DFT results

* orthorhombic Sc₃RhZn in Cmcm, #63: r2SCAN average Bader volume per Sc atom 14.2 Å^3, average Bader volume per Rh atom 29.9 Å^3, average Bader volume per Zn atom 22.7 Å^3
* monoclinic Bi₂Te₂S in P2₁/m, #11: r2SCAN+rVV10 hole mass along the b-axis 0.50 m0, m_h at 12° to the (001) plane normal 1.3 m0, hole effective mass at 12° from the a axis 1.6 m0
* CaMgAu2Ga2 in P-3m1: r2SCAN reflectance dip wavelength 460 nm, reflectance at the dip minimum 45 %
* Sr2Nb2O7 in C2/m: r2SCAN elastic stiffness constant C44 35.9 GPa, elastic stiffness constant C55 35.4 GPa, elastic stiffness constant C66 22.4 GPa, elastic stiffness constant C15 -12.7 GPa, elastic stiffness constant C25 15.8 GPa, elastic stiffness constant C35 -0.8 GPa
* rhombohedral LaPt₉In₂ in R3̄m, #166: r2SCAN R at λ = 450 nm 59 %, R at λ = 550 nm 63 %, R at λ = 633 nm 67 %, R at λ = 650 nm 68 %
* monoclinic Au₃SnSb in P2₁/m, #11: r2SCAN+rVV10 Au 5d projected DOS at the Fermi level (states/eV per Au atom) 0.085, Sn 5s projected DOS at the Fermi level (states/eV per Sn atom) 0.065, Sn 5p projected DOS at the Fermi level (states/eV per Sn atom) 0.44, Sb 5s projected DOS at the Fermi level (states/eV per Sb atom) 0.027, Sb 5p projected DOS at the Fermi level (states/eV per Sb atom) 0.39
* orthorhombic GdPa₂O₆ in Immm, #71: r2SCAN Gd 5d projected DOS at the Fermi level (states/eV per Gd atom) 0.055, Gd 4f projected DOS at the Fermi level (states/eV per Gd atom) 0.042, Pa 6d projected DOS at the Fermi level (states/eV per Pa atom) 0.061, Pa 5f projected DOS at the Fermi level (states/eV per Pa atom) 1.44, O 2p projected DOS at the Fermi level (states/eV per O atom) 0.017
* orthorhombic TiFe₅ in Cmmm, #65: r2SCAN real part of the dielectric function at 633 nm 2.4, imaginary part of the dielectric constant at a wavelength of 633 nm 24
* Tl2InSbBr6 in R3: r2SCAN+rVV10 shifted to the HSE06 gap calculated absorption onset energy minus bandgap 0.14 eV, absorption threshold for vertical transitions at α = 10 μm⁻¹ 2.70 eV, direct absorption coefficient at 589 nm 0.00 per μm, theoretical maximum power conversion efficiency of a 0.5 μm thick solar cell from direct absorption 12.3 %
* orthorhombic CsCdAuS₂ in Cmme, #67: r2SCAN+rVV10 average Bader volume per Cs atom 36.6 Å^3, average Bader volume per Cd atom 18.2 Å^3, average Bader volume per Au atom 26.2 Å^3, average Bader volume per S atom 28.5 Å^3
* rhombohedral FrTl(SeO₄)₂ in R3̄, #148: r2SCAN m_e* (DOS) 0.70 m0, effective density of states in the conduction band at 300 K 1.5e+19 cm⁻³, energy offset of the second conduction band from the first 2.38 eV, valence-band hole effective mass 5.7 m0, effective hole mass for density of states calculations 9.7 m0, effective valence band density of states (300 K) 7.6e+20 cm⁻³
* ZnAl3 in Cmmm: r2SCAN free-carrier plasma frequency 10.39 eV, square root of the mean-square Fermi velocity 13.9 ×10⁵ m/s, ρ·λ 6.64 ×10⁻¹⁶ Ω m², lowest plasma frequency ω_p 10.27 eV, largest intraband plasma frequency 10.50 eV, ρ × λ (best axis) 6.50 ×10⁻¹⁶ Ω m²
* PbFeIn2O6 in R3: r2SCAN+U Pb 6s projected DOS at the Fermi level (states/eV per Pb atom) 0.38, Pb 6p projected DOS at the Fermi level (states/eV per Pb atom) 0.003, Fe 3d projected DOS at the Fermi level (states/eV per Fe atom) 0.16, In 5s projected DOS at the Fermi level (states/eV per In atom) 0.004, In 5p projected DOS at the Fermi level (states/eV per In atom) 0.013, O 2p projected DOS at the Fermi level (states/eV per O atom) 0.13
* AlPO4 in I-4: r2SCAN elastic stiffness constant C11 69.1 GPa, elastic stiffness constant C12 -28.6 GPa, elastic stiffness constant C13 14.6 GPa, elastic stiffness constant C33 66.8 GPa, elastic stiffness constant C44 18.3 GPa, elastic stiffness constant C66 23.5 GPa
* half-Heusler YAuSn: r2SCAN shear modulus 45.8 GPa, Young's modulus E 117 GPa, Poisson ratio 0.28, density 8.95 g/cm3, bulk modulus B 89.0 GPa, A^U 0.04
* triclinic Ca₃Fe₄Mo₆O₂₄ in P1̄, #2: r2SCAN+U E above hull 121 meV atom⁻¹, density 3.96 g/cm3